We ran PET-OMAD-S (machine-learned potential) on substitutional Pd on the Cu site in CuHf2Bi3 (No. 115) (1 in 4) and found that its substitution energy is -0.89 eV. When substitutional As on the S site in CrAg3S4 (No. 121) (1 in 16) is calculated with vdW-DF-C09 (remark: doubtful: it includes the strain energy of another functional's geometry), the substitution energy is 1.73 eV. When Te substituting for Ca in CaCuO2 (P4/mmm) (1 in 8) is calculated with OFR2 (remark: doubtful: it includes the strain energy of another functional's geometry), the substitution energy is 5.86 eV. We ran DFT-LDA on substitutional Y on the Hf site in Hf2S (No. 194) (1 in 16) (remark: doubtful: it includes the strain energy of another functional's geometry) and found that its substitution energy is 0.16 eV. When substitutional Br on the Se site (site 3 of 4) in CsTi5Se8 (No. 12) (1 in 16) is calculated with DFT (PBEsol), the substitution energy is 0.06 eV. When substitutional Mn on the Pd site in TaPd (No. 129) (1 in 16) is calculated with r2SCAN meta-GGA, the substitution energy is 1.60 eV. When substitutional Tl on the Hg site (site 2 of 2) in ordered HgSn0.5Si0.5As2 (No. 82) (1 in 8) is calculated with vdW-DF3-opt1 (remark: doubtful: it includes the strain energy of another functional's geometry), the substitution energy is 0.30 eV. We ran PET-OMat-S (machine-learned potential) on Sn substituting for In in Ti2InN (R-3m) (1 in 7) and found that its substitution energy is -0.01 eV. When substitutional Sb on the Pb site (8-fold site) in orthorhombic PbZrO3 (1 in 8) is calculated with HSE06 hybrid DFT (remark: doubtful: it includes the strain energy of another functional's geometry), the substitution energy is 2.16 eV. We ran r2SCAN+D3(BJ) on Cu substituting for Si in orthorhombic SiS2 (Ibam) (1 in 12) and found that its substitution energy is 4.17 eV. We ran HSE06 hybrid DFT on Sb substituting for Mg in Mg2SiO4 (Fd-3m) (1 in 16) (remark: doubtful: it includes the strain energy of another functional's geometry) and found that its substitution energy is 8.30 eV. We ran PET-MAD-S 1.6 (machine-learned potential) on Na substituting for Rb (8-fold site) in Rb4CdCl6 (R-3c) (1 in 16) and found that its substitution energy is 0.86 eV. We ran HSE06 hybrid DFT on substitutional vanadium on the Ni site in B20 NiSi (No. 198) (1 in 16) and found that its substitution energy is -0.94 eV. When substitutional Hf on the Ti site in corundum-type Ti2O3 (1 in 16) is calculated with PET-OMAD-S (machine-learned potential), the substitution energy is -0.15 eV. We ran DFT (PBEsol) on substitutional Sn on the P site (next to 1 Ga and 3 In) in ordered In0.8Ga0.2P0.4As0.6 (No. 1) (1 in 6) (remark: doubtful) and found that its substitution energy is 1.44 eV. When Hf substituting for Ti in TiV5 (C2/m) (1 in 4) is calculated with r2SCAN+D3(BJ)-ATM, the substitution energy is 0.47 eV. When substitutional Cu on the Ir site (site 3 of 3) in Ca2Ir5B4 (No. 69) (1 in 15) is calculated with r2SCAN meta-GGA, the substitution energy is 1.64 eV. When substitutional Sn on the Sb site in FrNa2SbS4 (No. 121) (1 in 4) is calculated with r2SCAN meta-GGA, the substitution energy is 0.65 eV. When substitutional Pb on the Zr site in ZrS (No. 129) (1 in 16) is calculated with DFT-LDA (remark: doubtful: it includes the strain energy of another functional's geometry), the substitution energy is 3.62 eV. We ran DFT (PBEsol) on substitutional Al on the Co site in C15 YbCo2 (1 in 16) (remark: doubtful) and found that its substitution energy is -0.79 eV. We ran PET-OMat-S (machine-learned potential) on substitutional Li on the Ag site in YRhAuAg (No. 47) (1 in 8) and found that its substitution energy is -0.20 eV. When substitutional Sr on the Ta site in L12 TaRh3 (1 in 8) is calculated with HSE06 hybrid DFT (remark: doubtful), the substitution energy is 3.55 eV. We ran r2SCAN meta-GGA on substitutional Au on the Pt site in SrPtGa3 (No. 107) (1 in 5) and found that its substitution energy is 0.79 eV. We ran PET-OMat-S (machine-learned potential) on substitutional Ni on the Co site (site 1 of 3) in RuCo5Al6 (No. 12) (1 in 15) and found that its substitution energy is -0.08 eV. When Cu substituting for Pd in MgRh2PdB (P2/m) (1 in 6) is calculated with DFT (PBEsol), the substitution energy is 0.35 eV. When substitutional Pb on the Ti site (14-fold site) in Ti4GeN2 (No. 63) (1 in 24) is calculated with HSE06 hybrid DFT, the substitution energy is 5.51 eV. When substitutional Mn on the Mo site in TiTaMoRh (No. 216) (1 in 8) is calculated with PET-OMat-S (machine-learned potential), the substitution energy is 0.12 eV. When substitutional B on the C site in Hf4GeC2P (No. 187) (1 in 8) is calculated with PET-OMat-S (machine-learned potential), the substitution energy is 0.91 eV. We ran HSE06 hybrid DFT on Ba substituting for K (12-fold site) in K8Na3Tl13 (R-3m) (1 in 8) (remark: doubtful: it includes the strain energy of another functional's geometry) and found that its substitution energy is -0.63 eV. When Pb substituting for Ca in CaYSc2Se4 (P2/m) (1 in 4) is calculated with PET-MAD-S 1.6 (machine-learned potential), the substitution energy is 3.78 eV. When substitutional Sn on the Zr site (8-fold site) in Zr3GeO8 (No. 121) (1 in 12) is calculated with r2SCAN+SOC, the substitution energy is 6.58 eV. We ran SevenNet-0 (machine-learned potential) on Ga substituting for Ti in α-Ti (P63/mmc) (1 in 36) and found that its substitution energy is -1.47 eV.